Simulation summary

Within r²SCAN (VASP, free layers: 2, k points: 12, layers: 4), O2 on a monolayer of Rh on Ru(0001), with oxygen at 3/4 ML is found to have an E_act (O2 diss.) of 1.29 eV, an O2 dissociative chemisorption energy of -1.04 eV and a work function before O2 adsorption of 6.42 eV.
O2 on Ir(111), bare was studied in HSE06 (VASP), where its E_act (O2 diss.) equals 0.05 eV, its O2 dissociative chemisorption energy equals -3.07 eV and its work function before O2 adsorption equals 5.43 eV.
Within r²SCAN (VASP, relaxed, force limit: 0.01, k points: 4, spin orbit: False), P substituting for Si in plane 5 (site 1, 4 Si neighbors) at the a-Hf0.50Si0.50/Si interface, sample 2 is found to have a segregation energy ΔE_seg vs. bulk of -0.3 eV, a ΔSBH for electrons of -0.555 eV and a volume increase due to the dopant of 0.915 Å3.
Si-site B at the junction of amorphous Ti0.50Si0.50 with Si (sample no. 23, layer 1, site no. 3, local environment: 3 Ti, 3 Si) was studied in a tunnelling model on HSE06 + SOC, where its log₁₀ of contact resistivity ρ_c in Ω-cm² equals -8.73.
Within r²SCAN, substitutional Se on Ge site 5 of plane 4, with 2 Ge and 2 Si nearest neighbors, in wide sample 4 of an amorphous Ti0.50(Si,Ge)0.50 contact to Si0.5Ge0.5 is found to have a volume increase due to the dopant of 7.87 Å3, a residual energy after dopant removal of -0.00030 eV and a size of the volume change retained after the dopant is taken out of 0.091 Å3.
substitutional P on Si site 10 (4 Ti and 4 Si neighbors) in the film of the amorphous Ti0.50Si0.50/Si contact (sample 6) was studied in r²SCAN, where its volume increase due to the dopant equals 0.574 Å3, its residual energy after dopant removal equals 0.0010 eV and its size of the volume change retained after the dopant is taken out equals 0.048 Å3.
a Σ11(332) grain boundary in Rh (second structure) with S at interstitial site 1 in a 2-fold supercell was studied in r²SCAN (VASP, on a learned potential's structure, cutoff ev: 450, mesh ang: 32, semicore: True), where its segregation energy normalised per defect equals -2.63 eV.
Within r²SCAN (our DFT code, unrelaxed, k points: 2, spin orbit: False), In substituting for Si in plane 2 (site 1, 4 Si neighbors) at the a-Ti0.33Si0.67/Si interface, sample 2 is found to have a segregation energy ΔE_seg vs. bulk of -0.05 eV and a ΔSBH for electrons of 0.348 eV.
the Ga migration path Si(0)-Si(+2)-O at the SiO2-on-Si(001) interface (model A, entry 32, Si-Si spacing 2.36 Å, Si-O-Si angle 142 deg) was studied in HSE, where its form. energy w.r.t. the atom in c-Si equals 2.70 eV, its energy change ΔE of the diffusion jump equals -1.80 eV and its hopping barrier equals 0.22 eV.
oxygen on a monolayer of Cu on Ir(111) at -2% strain was studied in r²SCAN (VASP, four layers), where its energy of adsorption of oxygen at 1/4 ML surface coverage equals -2.08 eV.
Si diffusion via O–Si⁴⁺–O at the SiO2/Si(110) interface (model B, hop around site 9, ∠Si–O–Si = 130° and 122°) was studied in HSE06 (VASP, on relaxed structures, cutoff ev: 600, mesh: 4), where its form. energy w.r.t. the atom in c-Si equals 3.94 eV.
Within HSE06 + SOC, Sb for Si in plane 3 (site 1, with 4 Si as neighbours) at a contact of amorphous Ti0.33Si0.67 on Si, sample 4 is found to have a segregation energy ΔE_seg vs. bulk of -0.6 eV and a ΔSBH for electrons of -0.754 eV.
atomic oxygen on a +1.5% strained Re(0001) surface was studied in PET-MAD (a learned potential), where its energy of adsorption of oxygen at 1/4 ML surface coverage equals -5.04 eV, its O adsorption energy (θ = 1/4 → 1/2 ML) equals -4.84 eV, its differential adsorption energy of oxygen on going from 1/2 to 1 monolayer equals -3.91 eV and its ν(O–surface) at 1/4 ML coverage equals 532 cm^-1.
a Σ9(221) grain boundary in Rh with Si in hole 2 and B for its roomy atom and Si for its tight atom was studied in LDA (CP2K, on a learned potential's structure, grid ry: 600, mesh ang: 28, transmission mesh ang: 130), where its area-specific resistance (ASR) equals 0.804 fΩ m².
CH2CHF release from F3Si-CH2CHF2 was studied in ωB97M-V (PySCF, basis: jun-cc-pV(Q+d)Z), where its ΔE‡ equals 1.279 eV.
atomic oxygen on a +2% strained Tc(0001) surface was studied in the mean of r²SCAN and BEEF-vdW, where its energy of adsorption of oxygen at 1/4 ML surface coverage equals -3.75 eV, its O adsorption energy (θ = 1/4 → 1/2 ML) equals -3.47 eV and its ΔE_swap of the top two layers with O adsorbed equals 0.00 eV/atom.
O/Co(0001) after exposure to 1000 L of O2 at 600 K was studied in kinetic Monte Carlo on BEEF-vdW (VASP), where its atomic oxygen coverage Θ equals 0.51 ML.
Within r²SCAN (CP2K, on a learned potential's structure), a (11-23) grain boundary in Ru with C in hole 1 and S in hole 2 and its roomy atom taken out and C for its tight atom is found to have an area-specific resistance (ASR) of 0.84 fΩ m².
Al substituting for Si in plane 3 (site 3, 4 Si neighbors) at the a-Ni0.50Si0.50/Si interface, sample 4 was studied in HSE06 + SOC, where its segregation energy ΔE_seg vs. bulk equals -0.37 eV and its ΔSBH for electrons equals 0.428 eV.
Within r²SCAN, Si-site Al at the junction of amorphous Ti0.50(Si,Ge)0.50 with Si0.5Ge0.5 (wide sample no. 7, plane 3, site no. 1, local environment: 3 Ge, 1 Si) is found to have a volume increase due to the dopant of 0.914 Å3, a residual energy after dopant removal of 0.0011 eV and a size of the volume change retained after the dopant is taken out of 0.15 Å3.
a Σ9(114) grain boundary in Cu with S for its roomy atom was studied in r²SCAN (VASP, on a learned potential's structure, cutoff ev: 450, mesh ang: 32), where its segregation energy normalised per defect equals -0.19 eV and its grain boundary excess energy equals 0.6 J/m2.
one nitrogen atom moving along the C-O-Si⁴⁺ linkage (one Si⁴⁺ replaced by C) in the amorphous SiO2 network (model A, across 2, 123° Si-O-Si angle) was studied in r²SCAN (VASP, on a learned potential's structure, cutoff ev: 700), where its form. energy w.r.t. the atom in c-Si equals 1.67 eV.
a Σ19(116) boundary in tungsten with boron occupying interstitial position 2 was studied in PET-MAD (a learned potential), where its segregation energy normalised per defect equals -3.37 eV, its grain boundary excess energy equals 0.69 J/m2 and its excess volume per unit area equals 0.409 Å.
O2 on clean Pt(111) was studied in BEEF-vdW (VASP, free layers: 2, k points: 12, layers: 4), where its E_act (O2 diss.) equals 0.04 eV, its O2 dissociative chemisorption energy equals -1.71 eV and its work function before O2 adsorption equals 5.86 eV.